First-principles data

Formula; Symmetry; Theory; Remark; Energy relative to the I41/amd order [meV/atom]
NaBiS2; Cccm; PBEsol+D3; doubtful: it includes the strain energy of another functional's geometry; -12.04
LiSbSe2; Pmmn; PET-OMat-S (machine-learned potential); -; -4.246